First-principles data

1. monoclinic HfO2 (space group P21/c, No. 14), Cu–Al complex (Cu(i)–Al(Hf)), charge -1, spin 1/2, about C1 symmetry, nucleus: Cu with 2 O at 1.92 to 1.95 Å, 1 Al at 2.53 Å and 3 Hf at 2.60 to 2.84 Å, part of the defect and with the most spin: DD-PBE0 on HSE06 geometries (remark: not checked against measurements; this charge is never the stable one) ⁶³Cu quadrupole coupling constant C_Q -46.4 MHz
2. sapphire (Al2O3), Cu–Ca complex (Cu(i)–Ca(Al)), charge +2, spin 1, about C1 symmetry, nucleus: Cu with 6 O at 1.87 to 1.92 Å and 1 Al at 2.27 Å, part of the defect and with the most spin: PBEsol on HSE06 geometries (remark: not checked against measurements) ⁶³Cu quadrupole coupling constant C_Q 11.3 MHz
3. quartz (SiO2) (space group P3221, No. 154), Cu–Ge complex (Cu(i)–Ge(Si)), charge 0, spin 1/2, about C1 symmetry, nucleus: Cu with 2 O at 1.93 to 1.98 Å and 1 Ge at 2.33 Å, part of the defect and with the most spin: r2SCAN on HSE06 geometries (remark: not checked against measurements; this charge is never the stable one) ⁶³Cu quadrupole coupling constant C_Q 30.5 MHz
4. wurtzite ZnO (space group P63mc), Cu on Zn's site next to Na on Zn's site, charge 0, spin 1, about Cs symmetry, nucleus: Cu with 4 O at 1.84 to 1.93 Å, part of the defect and with the most spin: r2SCAN on HSE06 geometries (remark: not checked against measurements) ⁶³Cu quadrupole coupling constant C_Q 38.9 MHz